First-principles data

FeTa (space group Pm-3m); GGA-PBEsol; calculated density 14.17 g/cm^3; average nearest-neighbor distance 2.622 angstrom; average bond length from Ta to its 8 closest atoms 2.622 angstrom; average bond length from Fe to its 8 closest atoms 2.622 angstrom
InSc3La4O12 (space group P-1); GGA-PBEsol; calculated density 6.221 g/cm^3; average nearest-neighbor distance 2.150 angstrom; unit cell dimension a 5.656 angstrom; cell parameter along the b axis 5.816 angstrom; lattice parameter c 8.092 angstrom; average bond length from In to its 6 closest atoms 2.160 angstrom
Cr2VCs3F12 (space group Amm2); GGA-PBEsol; calculated density 4.218 g/cm^3; average nearest-neighbor distance 2.091 angstrom; unit cell dimension a 3.878 angstrom; cell parameter along the b axis 16.58 angstrom; lattice parameter c 9.570 angstrom; average bond length from V to its 6 closest atoms 1.922 angstrom
Hf2GeSi3N8 (space group Cm); GGA-PBE; calculated density 6.813 g/cm^3; average nearest-neighbor distance 1.870 angstrom; unit cell dimension a 10.16 angstrom; cell parameter along the b axis 5.853 angstrom; lattice parameter c 6.192 angstrom; conventional unit-cell parameter β 124.1 °
Zr2NiCoO6 (space group R3); GGA-PBEsol; calculated density 5.886 g/cm^3; average nearest-neighbor distance 2.031 angstrom; unit cell dimension a 5.307 angstrom; lattice parameter c 13.74 angstrom; average bond length from Zr to its 6 closest atoms 2.105 angstrom
BaSrHfTiO6 (space group F-43m); GGA-PBE; calculated density 6.729 g/cm^3; average nearest-neighbor distance 2.176 angstrom; unit cell dimension a 8.145 angstrom; average bond length from Ti to its 6 closest atoms 1.988 angstrom; average bond length from Hf to its 6 closest atoms 2.084 angstrom
ordered LuSe0.25S0.75 (space group Pm-3m); GGA-PBE; calculated density 8.968 g/cm^3; average nearest-neighbor distance 2.726 angstrom; unit cell dimension a 5.452 angstrom; average bond length from S to its 6 closest atoms 2.726 angstrom; average bond length from Se to its 6 closest atoms 2.726 angstrom
Pb3SnCs4I12 (space group Im-3m); GGA-PBEsol; calculated density 4.783 g/cm^3; average nearest-neighbor distance 3.366 angstrom; unit cell dimension a 12.47 angstrom; average bond length from Sn to its 6 closest atoms 3.088 angstrom; average bond length from Pb to its 6 closest atoms 3.128 angstrom
SnZnCu2STe3 (space group P1); GGA-PBEsol; calculated density 5.882 g/cm^3; average nearest-neighbor distance 2.413 angstrom; unit cell dimension a 5.902 angstrom; cell parameter along the b axis 5.903 angstrom; lattice parameter c 7.180 angstrom; average bond length from Te to its 4 closest atoms 2.637 angstrom
GaScAl2Mg6O12 (space group Pm); GGA-PBEsol; calculated density 3.420 g/cm^3; average nearest-neighbor distance 1.946 angstrom; unit cell dimension a 5.588 angstrom; cell parameter along the b axis 3.219 angstrom; lattice parameter c 13.80 angstrom; conventional unit-cell parameter β 97.79 °
B4PN3 (space group P-43m); GGA-PBE; calculated density 3.264 g/cm^3; average nearest-neighbor distance 1.669 angstrom; unit cell dimension a 3.896 angstrom; average bond length from N to its 4 closest atoms 1.648 angstrom; average bond length from P to its 4 closest atoms 1.817 angstrom
AlGa3In2As3P3 (space group Cm); GGA-PBEsol; calculated density 4.709 g/cm^3; average nearest-neighbor distance 2.422 angstrom; unit cell dimension a 14.98 angstrom; cell parameter along the b axis 4.002 angstrom; lattice parameter c 9.583 angstrom; conventional unit-cell parameter β 105.9 °
Fe4Li4P2SbAs (space group I4mm); GGA-PBEsol; calculated density 4.914 g/cm^3; average nearest-neighbor distance 2.399 angstrom; unit cell dimension a 5.315 angstrom; lattice parameter c 12.20 angstrom; average bond length from As to its 4 closest atoms 2.331 angstrom; average bond length from Sb to its 4 closest atoms 2.475 angstrom
Ga2In2SbP3 (space group R3m); GGA-PBE; calculated density 4.677 g/cm^3; average nearest-neighbor distance 2.475 angstrom; unit cell dimension a 4.188 angstrom; lattice parameter c 40.94 angstrom; average bond length from P to its 4 closest atoms 2.526 angstrom; average bond length from Sb to its 4 closest atoms 2.680 angstrom
ordered CuBr0.75Cl0.25 (space group P-43m); GGA-PBEsol; calculated density 5.237 g/cm^3; average nearest-neighbor distance 2.342 angstrom; unit cell dimension a 5.516 angstrom; average bond length from Cl to its 4 closest atoms 2.294 angstrom; average bond length from Br to its 4 closest atoms 2.422 angstrom
VNb2HfO8 (space group Pmmm); GGA-PBEsol; calculated density 6.538 g/cm^3; average nearest-neighbor distance 2.012 angstrom; unit cell dimension a 3.052 angstrom; cell parameter along the b axis 6.669 angstrom; lattice parameter c 6.779 angstrom; average bond length from V to its 6 closest atoms 2.039 angstrom
ZnHg2TeS2 (space group Imm2); GGA-PBE; calculated density 6.625 g/cm^3; average nearest-neighbor distance 2.493 angstrom; unit cell dimension a 4.291 angstrom; cell parameter along the b axis 12.65 angstrom; lattice parameter c 6.078 angstrom; average bond length from Te to its 4 closest atoms 2.748 angstrom
ordered Si0.5Sn0.375Ge0.125 (space group Pm); GGA-PBE; calculated density 4.272 g/cm^3; average nearest-neighbor distance 2.476 angstrom; unit cell dimension a 7.287 angstrom; cell parameter along the b axis 4.197 angstrom; lattice parameter c 7.300 angstrom; conventional unit-cell parameter β 109.6 °
CuCo4Si7 (space group P-43m); GGA-PBE; calculated density 5.292 g/cm^3; average nearest-neighbor distance 2.311 angstrom; unit cell dimension a 5.379 angstrom; average bond length from Si to its 4 closest atoms 2.322 angstrom; average bond length from Cu to its 4 closest atoms 2.385 angstrom
Hf6ZrSnO16 (space group Amm2); r²SCAN; calculated density 9.590 g/cm^3; average nearest-neighbor distance 2.036 angstrom; unit cell dimension a 7.079 angstrom; cell parameter along the b axis 7.208 angstrom; lattice parameter c 10.43 angstrom; average bond length from Zr to its 4 closest atoms 2.040 angstrom
Ge2BiSbTe2Se3 (space group Cm); GGA-PBEsol; calculated density 6.457 g/cm^3; average nearest-neighbor distance 2.698 angstrom; unit cell dimension a 13.00 angstrom; cell parameter along the b axis 5.846 angstrom; lattice parameter c 9.149 angstrom; conventional unit-cell parameter β 134.2 °
In2Ga4ScAlO12 (space group P1); GGA-PBEsol; calculated density 5.728 g/cm^3; average nearest-neighbor distance 1.917 angstrom; unit cell dimension a 6.188 angstrom; cell parameter along the b axis 6.222 angstrom; lattice parameter c 6.971 angstrom; average bond length from Al to its 6 closest atoms 1.975 angstrom
K5NaSb2 (space group P3m1); r²SCAN; calculated density 2.336 g/cm^3; average nearest-neighbor distance 3.409 angstrom; unit cell dimension a 6.026 angstrom; lattice parameter c 10.45 angstrom; average bond length from Na to its 9 closest atoms 3.744 angstrom; average bond length from K to its 9 closest atoms 3.793 angstrom
Pb2SnSi3Ge6 (space group Cm); GGA-PBEsol; calculated density 5.715 g/cm^3; average nearest-neighbor distance 2.494 angstrom; unit cell dimension a 13.77 angstrom; cell parameter along the b axis 4.146 angstrom; lattice parameter c 11.85 angstrom; conventional unit-cell parameter β 115.2 °
Sn2Ni2Pd4Ge (space group Pm); r²SCAN; calculated density 10.07 g/cm^3; average nearest-neighbor distance 2.479 angstrom; unit cell dimension a 6.274 angstrom; cell parameter along the b axis 3.869 angstrom; lattice parameter c 6.406 angstrom; conventional unit-cell parameter β 115.3 °
carbon (space group Ia-3); r²SCAN; calculated density 3.567 g/cm^3; average nearest-neighbor distance 1.450 angstrom; unit cell dimension a 4.473 angstrom; average bond length from C to its 4 closest atoms 1.585 angstrom; vs lab value: C (hexagonal diamond (lonsdaleite, 2H), P63/mmc): density = 3.52 g/cm³ (theoretical density from lattice constants)
ScInAl2N4 (space group Pm); GGA-PBE; calculated density 4.396 g/cm^3; average nearest-neighbor distance 1.957 angstrom; unit cell dimension a 5.199 angstrom; cell parameter along the b axis 3.314 angstrom; lattice parameter c 5.914 angstrom; conventional unit-cell parameter β 90.15 °
TaAg3S2Te2 (space group Cmm2); GGA-PBE; calculated density 5.517 g/cm^3; average nearest-neighbor distance 2.517 angstrom; unit cell dimension a 8.536 angstrom; cell parameter along the b axis 9.255 angstrom; lattice parameter c 6.278 angstrom; average bond length from Ag to its 6 closest atoms 2.831 angstrom
V2Ta2CN3 (space group Fmm2); GGA-PBE; calculated density 10.72 g/cm^3; average nearest-neighbor distance 2.140 angstrom; unit cell dimension a 5.570 angstrom; cell parameter along the b axis 5.799 angstrom; lattice parameter c 9.936 angstrom; average bond length from N to its 6 closest atoms 2.171 angstrom
GaInAl2N4 (space group Pm); GGA-PBE; calculated density 5.031 g/cm^3; average nearest-neighbor distance 1.937 angstrom; unit cell dimension a 5.288 angstrom; cell parameter along the b axis 3.247 angstrom; lattice parameter c 5.661 angstrom; conventional unit-cell parameter β 90.31 °
GaLiC (space group F-43m); GGA-PBEsol; calculated density 4.907 g/cm^3
ordered PbTe0.5Se0.5 (space group P4/mmm); GGA-PBE; calculated density 7.836 g/cm^3; average nearest-neighbor distance 3.204 angstrom; average bond length from Te to its 6 closest atoms 3.204 angstrom; average bond length from Se to its 6 closest atoms 3.204 angstrom